Compound, Case, Method, Remark, Result
clean (100) surface of silicon with p(2×2) ordering of buckled dimers, "surface Si atom (bonded to 3 Si, and to Al of the adsorbate; 0.2 Å below the adsorbate-free surface's top heavy atom) beside intact adsorbed AlMe2Cl, surface concentration Γ = 0.85 nm⁻²", r²SCAN ΔSCF on r²SCAN+rVV10 geometries, "its lab check passed, but had no case like this; partly dissociated, with a bond stretched by over 18%; at best metastable, as a reacted form is lower", "core-level Si 2p3/2 binding energy (from the vacuum level of the adsorbate-free surface, calibrated to one measured line) 103.92 eV; core-level Si 2p3/2 binding-energy shift (relative to the substrate's own line) -0.33 eV; initial-state part of the Si 2p3/2 shift (relative to the substrate's own line) -0.38 eV; final-state (screening) part of the Si 2p3/2 shift (relative to the substrate's own line) 0.05 eV"
F/a-SiO2 at 4.1 F atoms nm⁻², surface Si atom (bonded to 4 O; 2.1 Å below the surface's top heavy atom; one of 2 alike), PBEsol ΔSCF on r²SCAN+rVV10 geometries, "its lab check passed, but had no case like this; one small patch, and a learned potential made the glass; the surface is metastable, as it has a lower form", "core-level Si 2p3/2 binding energy (from the vacuum level, calibrated to one measured line) 109.39 eV; core-level Si 2p3/2 binding-energy shift (relative to the substrate's own line) 0.14 eV"
"(111)-oriented CoSi2 with a bare surface ending in the atomic planes Si, Co, Si", "surface Si atom (bonded to 3 Co and 3 Si, and to C of the adsorbate; level with the adsorbate-free surface's top heavy atom) beside intact adsorbed acetylacetone (enol), surface concentration Γ = 0.91 nm⁻²", PBEsol ΔSCF on r²SCAN+rVV10 geometries, "its lab check passed, but had no case like this", "core-level Si 2p3/2 binding energy (from the Fermi level, calibrated to one measured line) 99.49 eV; core-level Si 2p3/2 binding-energy shift (relative to the substrate's own line) -0.09 eV"
"bare, unpassivated NiSi(010) (space group No. 62, Pnma setting, b shortest)", "surface Si atom (bonded to 4 Ni and Si, and to F of the adsorbate; level with the adsorbate-free surface's top heavy atom) beside intact adsorbed WF6, surface concentration Γ = 0.89 nm⁻²", RPBE ΔSCF on r²SCAN+rVV10 geometries, "its lab check passed, but had no case like this; the thin slab distorts; the surface is metastable, as it has a lower form; partly dissociated, with a bond stretched by over 18%; at best metastable, as a reacted form is lower", "core-level Si 2p3/2 binding energy (from the Fermi level, calibrated to one measured line) 100.22 eV; core-level Si 2p3/2 binding-energy shift (relative to the substrate's own line) 0.55 eV"